DFT results

Calculations on the Ni interstitial in monoclinic Ga2O3 with DFT (r2SCAN) yield a nearest-neighbour Ni–O distance, charge state +4 of 1.84 angstrom, a nearest-neighbour Ni–O distance, charge state +3 of 1.84 angstrom, a nearest-neighbour Ni–O distance, charge state +2 of 1.90 angstrom, a nearest-neighbour Ni–O distance, charge state +1 of 1.82 angstrom and a nearest-neighbour Ni–O distance, charge state 0 of 1.80 angstrom.